Simulation summary

At the PBEsol on HSE06 geometries level, Ni on C's site in C (Fd-3m) (charge -2, spin 1, about C3v symmetry, nucleus: C with 4 C at 1.54 to 1.55 Å, 2.96 Å from the atom with the most spin, mean of 3 alike) shows a ¹³C isotropic hyperfine parameter a_iso of 2.83 MHz, an axial component b of the carbon-13 hyperfine tensor (A∥ = a + 2b) of 0.37 MHz and a net unpaired spin inside the atomic Voronoi polyhedron of 0.010 electrons. According to r2SCAN on HSE06 geometries, a Rh-for-Si substitution in beta-SiC (3C polytype, charge 0, spin 1/2, about C3v symmetry, nucleus: C with 4 Si at 1.89 Å, 5.68 Å from the atom with the most spin) (remark: in a test radical the isotropic part was over 25% off the all-electron value) has a ¹³C isotropic hyperfine parameter a_iso of 9.05 MHz and an axial component b of the carbon-13 hyperfine tensor (A∥ = a + 2b) of 0.07 MHz.